Compound, Symmetry, Case, Theory, Remark, Result
a-SiO₂ with a surface OH coverage of 4.1 per nm², -, "reaction O-H* + Ru(EtCp)2 → O-Ru(EtCp)* + EtCpH (Ru(EtCp)2 = bis(ethylcyclopentadienyl)ruthenium) at a full inhibitor layer of HCOOH (bound by HCOOH + OH* → CHO2* + H2O; 4.1 per nm²), less one molecule per cell,, 1.45 nm² cell", r2SCAN+rVV10, "not checked against measurements; from a constrained structure, not a true saddle; one patch of a glass that a learned potential made; the slab has a lower form", energy of the transition state with respect to the separated reactants 1.99 eV; activation barrier from the adsorbed state 2.87 eV
InGaZnO₄, P2/m, "Si(Ga)-Fᵢ complex, Ga and Zn ordered in rows, charge +1, spin 1/2, about C1 symmetry, nucleus: Ga with 4 O at 1.82 to 1.86 Å, 1.82 Å from the atom with the most spin", r2SCAN on HSE06 geometries, "a lower, rearranged state exists", C_Q(⁶⁹Ga) -16.2 MHz; atomic spin population (Voronoi partitioning) -0.008 electrons